Calculated properties

Calculations on Hf₀.₅Zr₀.₅O₂ in the orthorhombic Pbcn structure with 3.12% Mn on the cation sublattice and 1.56% charge-compensating vacancies on the O sublattice (0 GPa, Zr₁₆Hf₁₅MnO₆₃ quasirandom supercell, single configuration) with r2SCAN+rVV10 yield a cell volume per cation of 36.48 Å^3 and a M_tot per cell (spin only, FM start) of 5 μB.

With r2SCAN+rVV10, we obtain for ZrO₂:La (Pca2₁, 6.25% cation-site substitution, 1.56% of O sites vacant for charge balance) ((001) film, εxx = εyy = +3%, single SQS cell (Zr₃₀La₂O₆₃)) a cell volume per cation of 36.08 Å^3, an average anion off-centring along the polar direction, relative to the fluorite sites of 0.224 Å and a σ∥ (mean in-plane stress, tensile positive) of 9.6 GPa.

With r2SCAN+rVV10, we obtain for HfO₂, polar orthorhombic phase (Pca21) ((011) film, equibiaxial strain -2% (tensile positive)) a cell volume per cation of 32.37 Å^3, an average anion off-centring along the polar direction, relative to the fluorite sites of 0.297 Å and a σ∥ (mean in-plane stress, tensile positive) of -8.4 GPa.

With r2SCAN+rVV10, we obtain for polar orthorhombic HfO₂ containing Zr on 25% of the cation sites in a planar arrangement, adjacent cation planes normal to the b axis being filled in turn (uniform P → −P switching, O through the cation planes via Pbcm, unstressed Hf₂₄Zr₈O₆₄ cell) a VTS per cation of 32.45 Å^3 and a calculated Eg (at the transition state) of 4.73 eV.